{"formula": "Fe4Pt2Pd2Ni", "case": "(100)-oriented film, about 11 Å thick (on the ordered crystal's own axes), with Mn for the outermost Pd", "xc": "HSE06", "calculated band gap [eV]": 0.00}
{"formula": "LiTl2GaF6", "sg": "P-3m1, no. 164", "case": "(11-20) facet, 11.7 Å film", "xc": "LDA", "calculated band gap [eV]": 4.77}
{"formula": "Mo4S2Te3Se3", "sg": "Pm", "xc": "LDA", "calculated band gap [eV]": 0.56}
{"formula": "ZrPt4Pd", "sg": "Cmcm, no. 63", "case": "(010) facet, 17.8 Å film", "xc": "LDA", "calculated band gap [eV]": 0.00}
{"formula": "tin(II) sulfide", "sg": "I4/m, no. 87", "experiment": "SnS (orthorhombic distorted rocksalt): band gap 1.1 eV", "xc": "MS0", "calculated band gap [eV]": 1.42}
{"formula": "YInSe2", "sg": "R-3m", "xc": "r2SCANh", "calculated band gap [eV]": 1.43}
{"formula": "orthorhombic cesium permanganate", "xc": "HSE06", "calculated band gap [eV]": 3.71}
{"formula": "plutonium", "sg": "Fddd, no. 70", "case": "(010) facet, 12.4 Å film", "experiment": "bulk Pu (γ, orthorhombic, Fddd): band gap 0 eV (metallic, no gap)", "xc": "r2SCAN+SOC", "calculated band gap [eV]": 0.00}
{"formula": "CoCu8", "sg": "I4/mmm, no. 139", "xc": "r2SCAN+rVV10", "calculated band gap [eV]": 0.00}
{"formula": "Sc2RuIr", "case": "(110)-oriented film, about 9 Å thick, with Ag for the outermost Ir", "xc": "r2SCAN", "calculated band gap [eV]": 0.00}
{"formula": "Rh3Sn4", "case": "(100) film, about 12 Å thick", "xc": "HSE06", "calculated band gap [eV]": 0.00}
{"formula": "MnHfSb2", "sg": "P-3m1, no. 164", "case": "(10-10) facet, 3.4 Å film", "xc": "HSE12", "calculated band gap [eV]": 0.00}
{"formula": "Ga5PSb4", "sg": "Imm2, no. 44", "case": "(100) facet, 6.3 Å film", "xc": "sX-LDA", "calculated band gap [eV]": 0.42}
{"formula": "CdCo2F6", "sg": "P-31m, no. 162", "case": "(10-10) facet, 4.5 Å film", "xc": "HSEsol", "calculated band gap [eV]": 4.01}
{"formula": "CaLa5", "sg": "P4/mmm, no. 123", "case": "(110) facet, 5.1 Å film", "xc": "HSEsol", "calculated band gap [eV]": 0.00}
{"formula": "CaZn", "sg": "Pm-3m, no. 221", "case": "(110) facet, 5.1 Å film", "xc": "rev-vdW-DF2", "calculated band gap [eV]": 0.00}
{"formula": "In6Al7", "sg": "R-3m", "case": "(10-11) surface, 9.5 Å film", "xc": "r2SCAN", "calculated band gap [eV]": 0.00}
{"formula": "Zr3GeO8", "sg": "P-43m, no. 215", "xc": "HSE06", "calculated band gap [eV]": 5.75}
{"formula": "Bi3SbTe6", "sg": "P21/m, no. 11", "case": "(010) facet, 4.3 Å film", "xc": "HSE06", "calculated band gap [eV]": 1.68}
{"formula": "HfZr5S2Se10", "sg": "P1, no. 1", "xc": "evGW0@r2SCAN", "calculated band gap [eV]": 1.17}
{"formula": "Sr4O3F2", "sg": "C2/m, no. 12", "case": "(001) facet, 15.3 Å film", "xc": "HSE06", "calculated band gap [eV]": 4.51}
{"formula": "TaCu2Zn3", "sg": "P4/mmm, no. 123", "case": "(110) facet, 4.0 Å film", "xc": "LDA", "calculated band gap [eV]": 0.00}
{"formula": "Cs2GeCl5Br", "sg": "I4mm, no. 107", "case": "(100) facet, 11.0 Å film", "xc": "HISS", "calculated band gap [eV]": 3.86}
{"formula": "Y5Ir4Ni", "sg": "P4/mmm", "xc": "HISS", "calculated band gap [eV]": 0.00}
{"formula": "Zr2AuZn", "sg": "P4/mmm", "case": "(110) surface, 8.7 Å film", "xc": "HSE06", "calculated band gap [eV]": 0.00}
{"formula": "SrCuP", "sg": "P-6m2, no. 187", "case": "(11-20) facet, 10.1 Å film", "xc": "HSE06", "calculated band gap [eV]": 0.78}
{"formula": "Sr4RhAg", "case": "(010)-oriented film, about 14 Å thick (on the ordered crystal's own axes), with La for the outermost Sr", "xc": "HSE06", "calculated band gap [eV]": 0.00}
{"formula": "CoPt2Pd", "sg": "P4/mmm, no. 123", "xc": "HSE06", "calculated band gap [eV]": 0.00}
{"formula": "Ir3Zn", "sg": "I4/mmm, no. 139", "xc": "vdW-DF", "calculated band gap [eV]": 0.00}
{"formula": "In2GaAlSe6", "sg": "C2/c, no. 15", "case": "(110) facet, 8.7 Å film", "xc": "HSEsol", "calculated band gap [eV]": 2.22}
{"formula": "Cs2NaFeH6", "sg": "P-3m1, no. 164", "case": "(11-20) facet, 6.2 Å film", "xc": "HSE06", "remark": "doubtful", "calculated band gap [eV]": 2.31}
{"formula": "KTlO2", "sg": "R-3m, no. 166", "case": "(11-20) facet, 8.6 Å film", "xc": "PBEsol", "calculated band gap [eV]": 1.26}